First-principles data

Calculations on the band of the O-H stretch of weakly hydrogen-bonded OH bonded to Si (one mode per cell) at the reacting site after the step O-HfCl3* + MeNH2 → O-HfCl2(NHMe)* + HCl (earlier: HfCl4 binds at O-H and loses Cl as HCl) on low-cristobalite SiO2(101) (single-silanol coverage: 4.9 nm⁻²) (1.6 nm² cell) with r²SCAN+rVV10 (remark: the product may have lower forms) yield an average length of the stretching bonds of 0.962 Å, a longitudinal interatomic force constant (Cartesian IFC) of the bond of 49.4 eV/Å² and a H···Cl hydrogen-bond length of 2.61 Å.